DFT results

hexagonal NbSi2 (space group P6222), migration of the B interstitial; PBEsol on rescaled r2SCAN geometries (remark: not checked against measurements); 3D migration energy barrier E_m without zero-point correction 2.42 eV; ZPE-corrected 3D migration barrier (ZPE from r2SCAN) 2.40 eV
hexagonal TaSi2 (space group P6222), migration of the N interstitial; r2SCAN+rVV10 on rescaled r2SCAN geometries (remark: not checked against measurements; a lower path may have been missed); 3D migration energy barrier E_m without zero-point correction 1.18 eV; ZPE-corrected 3D migration barrier (ZPE from r2SCAN) 1.14 eV